DFT results

r2SCAN+rVV10 gives the reaction AcOH → OAc* + H* (by O-H scission, opening one of the surface's Si-O bonds; AcOH = acetic acid) on methylated amorphous SiO2 as a model for SiOCH, with 2.8 Si–CH3 nm⁻² and 1.4 OH nm⁻² (1.45 nm² periodic slab model) (remark: one patch of a glass that a learned potential made; the slab may have a lower form) a Bader net atomic charge of the reacting Si at the saddle point of 3.34 e and a Bader net atomic charge of the reacting H at the saddle point of 0.65 e.